First-principles data

r²SCAN+rVV10 run on adsorbate-free Ge(100) with p(2×2) dimer buckling, reaction Ge2H6 → GeH2(GeH3)* + H*, 1.28 nm² cell finished: length of the new Ge-Ge bond in the product = 2.43 Å, length of the new H-Ge bond in the product = 1.55 Å
r²SCAN+rVV10 run on clean Si(001)-(2×1), reaction GeH4(g) → GeH3* + H* (dissociative adsorption) at neighbouring atoms of two dimers in one row (bare Ge and bare Ge), 2.36 nm² cell (remark: a state with two lone dangling bonds may have a lower, spin-polarized form) finished: length of the new Ge-Ge bond in the product = 2.41 Å, length of the new H-Ge bond in the product = 1.53 Å